Simulation summary

interstitial O at the asymmetric 52.2° grain boundary (3 -4 0)/(2 -11 10) (Σ75) in CsCl-type NiAl, site ranked 128 of 141 from the most stable by a learned potential, 0.81 solute atoms per nm²
functional: RPBE
remark: not checked against measurements; may depend on the cell's size
E(segregated) − E(most stable site in bulk NiAl): -0.12 eV